Computed values

crystal; system; theory; remark; zinc-67 quadrupolar coupling C_Q [MHz]
InGaZnO4 with an amorphous structure; Zn atom (bonded to 4 O at 1.94 to 1.99 Å), pristine, quenched model 6; r2SCAN with semicore states; "such values missed their lab check; a learned potential made the glass"; -14.4